Formula  System  Theory  ⟨d⟩ of the stretching bonds [Å]
α-cristobalite SiO2(101) with a single-silanol density of 4.9 nm⁻²  band of the O-H stretch of hydrogen-bonded OH bonded to Si (one mode per cell) at the reacting site before the step O-MoOCl3* + NH3 → O-MoOCl2(NH2)* + HCl (earlier: MoOCl4 binds at O-H and loses Cl as HCl), cell area 1.6 nm²  rev-vdW-DF2  0.979